Calculated properties

With DFT (LDA), we obtain for gallium antimonate (P3121, #152) a CBM effective mass of 0.39 m_0.
Calculations on Ga3AlB2N6 (Amm2) (at 1 GPa) with rev-vdW-DF2 yield a CBM effective mass of 0.34 m_0.
Calculations on PbCdSe2 (R-3m, #166) ((0001) plane strained biaxially by +1.5%) with DFT-r2SCAN yield a CBM effective mass of 0.19 m_0.
Calculations on Ge4SSeTe2 (Pm) with rSCAN yield a CBM effective mass of 0.25 m_0.
With DFT-r2SCAN, we obtain for barium silicofluoride (P2/m, #10) a CBM effective mass of 0.55 m_0.
Calculations on Sc2GaAlN4 (P3m1, #156) with DFT-PBE yield a CBM effective mass of 0.30 m_0.
Calculations on B3 zinc monoxide ([001]–[110] shear strain: +3.6%) with PBE+D4+U yield a CBM effective mass of 0.19 m_0. Experiment gives unstrained ZnO (wurtzite, P63mc) an electron mass of 0.28 m_e (isotropic).
Calculations on Ga2AlN3 (Immm, #71) (+1% axial strain in the [001] direction) with DFT-r2SCAN yield a CBM effective mass of 0.30 m_0.
With DFT-r2SCAN, we obtain for BaCaTi2O6 (P4/mmm, #123) (-1% axial strain in the [110] direction) a CBM effective mass of 0.64 m_0.
Calculations on TiGeSiO6 (P2, #3) (-3% biaxial strain in (001), no Poisson relaxation) with DFT-PBEsol (remark: doubtful) yield a CBM effective mass of 3.57 m_0.
Calculations on Li4ZnCd3As4 (P-43m, #215) (6 GPa) with DFT-PBE yield a CBM effective mass of 0.04 m_0.
Calculations on fluorite zirconium oxide (2.5 GPa) with DFT-PBEsol yield a CBM effective mass of 0.75 m_0.